{"formula": "surface-bound SiH2Cl2 on silicon-terminated NiSi2(111)", "xc": "rev-vdW-DF2", "Cl-Si bond length within the adsorbate [Å]": 2.06, "Si-H bond length within the adsorbate [Å]": 1.48}